Simulation summary

Compound	Space group	Method	Result
Ca₂Cl₇Cs₂In	No. 139	r2SCAN+rVV10	electron density of states mass 1.3 m_e; effective density of conduction states at 300 K 3.6e+19 per cm³; distance to the next conduction band 0.47 eV; hole mass 2.4 m_e; hole density of states mass 4.3 m_e; effective density of valence states at 300 K 2.3e+20 per cm³
Ca₂Cl₈Pd	No. 12	r2SCAN+rVV10	electron density of states mass 3.0 m_e; effective density of conduction states at 300 K 1.3e+20 per cm³; distance to the next conduction band 0.41 eV; hole mass 4.1 m_e; hole density of states mass 9.0 m_e; effective density of valence states at 300 K 6.7e+20 per cm³
O₂SeSr₂TeZn₂	No. 156	r2SCAN	electron density of states mass 0.26 m_e; effective density of conduction states at 300 K 3.3e+18 per cm³; distance to the next conduction band 1.40 eV; hole mass 0.66 m_e; hole density of states mass 2.1 m_e; effective density of valence states at 300 K 7.4e+19 per cm³
Cu2ZnO4	I41/a	r2SCAN	electron density of states mass 9.0 m_e; effective density of conduction states at 300 K 6.7e+20 per cm³; distance to the next conduction band 0.42 eV; hole mass 7.1 m_e; hole density of states mass 23 m_e; effective density of valence states at 300 K 2.8e+21 per cm³
BiSeSn	No. 156	r2SCAN+rVV10	electron density of states mass 0.55 m_e; effective density of conduction states at 300 K 1e+19 per cm³; distance to the next conduction band 0.89 eV; hole mass 0.23 m_e; hole density of states mass 1.5 m_e; effective density of valence states at 300 K 4.8e+19 per cm³
Ba2CaAl2Sb4	C2/m	r2SCAN+rVV10	electron density of states mass 0.50 m_e; effective density of conduction states at 300 K 8.7e+18 per cm³; distance to the next conduction band 0.49 eV; hole mass 0.56 m_e; hole density of states mass 1.3 m_e; effective density of valence states at 300 K 3.8e+19 per cm³
CuMg₃O₄	No. 221	HSE06	electron density of states mass 1.3 m_e; effective density of conduction states at 300 K 3.8e+19 per cm³; hole mass 0.76 m_e; hole density of states mass 1.9 m_e; effective density of valence states at 300 K 6.5e+19 per cm³
Li₂Na₂S₄Ti	No. 121	r2SCAN	electron density of states mass 4.1 m_e; effective density of conduction states at 300 K 2.1e+20 per cm³; distance to the next conduction band 0.01 eV; hole mass 3.2 m_e; hole density of states mass 10 m_e; effective density of valence states at 300 K 8.1e+20 per cm³
O₄RhSb	No. 109	r2SCAN	electron density of states mass 0.48 m_e; effective density of conduction states at 300 K 8.4e+18 per cm³; distance to the next conduction band 0.46 eV; hole mass 3.5 m_e; hole density of states mass 4.9 m_e; effective density of valence states at 300 K 2.8e+20 per cm³
FrH₄In	No. 141	r2SCAN	electron density of states mass 0.73 m_e; effective density of conduction states at 300 K 1.6e+19 per cm³; distance to the next conduction band 0.04 eV; hole mass 1.7 m_e; hole density of states mass 3.8 m_e; effective density of valence states at 300 K 1.8e+20 per cm³
BiCl₆Np	No. 148	r2SCAN+rVV10	electron density of states mass 13 m_e; effective density of conduction states at 300 K 1.2e+21 per cm³; distance to the next conduction band of its spin 0.00 eV; distance to the conduction bottom of the other spin 0.29 eV; hole mass 9.4 m_e; hole density of states mass 3.6 m_e
BaMnF6	R-3	r2SCAN+U	electron density of states mass 5.9 m_e; effective density of conduction states at 300 K 3.6e+20 per cm³; distance to the next conduction band of its spin 0.12 eV; distance to the conduction bottom of the other spin 0.67 eV; hole mass 5.2 m_e; hole density of states mass 8.6 m_e